First-principles data

* bare TiN(100) slab, reaction [C6H6N]* + Ru(acac)2(CO)2 → [C6H6N]Ru(acac)2(CO)* + CO (Ru(acac)2(CO)2 = bis(acetylacetonato)dicarbonylruthenium) at a full inhibitor layer of aniline (bound by aniline → C6H6N* + ½ H2; 4.5 per nm²), less one molecule per cell,, 1.78 nm² cell, gas at 10 Pa: transition-state theory on optB88-vdW//r2SCAN+rVV10 (remark: not checked against measurements; with estimated vibrations) log10 of the net rate per site in s⁻¹, ignoring competing reactions (150 °C) -23.7, log10 of the net rate per site in s⁻¹, ignoring competing reactions (250 °C) -20.2, log10 of the net rate per site in s⁻¹, ignoring competing reactions (350 °C) -17.8
* bare Ru(0001), reaction RuO4 → RuO3* + O* at a full inhibitor layer of octylphosphonic acid (bound by OctPO3H2 → PC8H18O3* + ½ H2; 5.7 per nm²), less one molecule per cell,, 1.57 nm² cell, gas at 10 Pa: transition-state theory on r2SCAN+rVV10 (remark: not checked against measurements; a structure isn't fully relaxed; from a constrained structure, not a true saddle; other bonds change too; the adsorbed precursor is ionized, so this holds only at about one per cell; the reference layer relaxed to a lower form; the top may be a constrained point on the way into the layer; with estimated vibrations) Arrhenius activation energy of the reaction from the adsorbed state (250 °C) 0.38 eV, log10 of the prefactor of the reaction from the adsorbed state in s⁻¹ (250 °C) 12.1, log10 of the rate constant of the reaction from the adsorbed state in s⁻¹ (250 °C) 8.4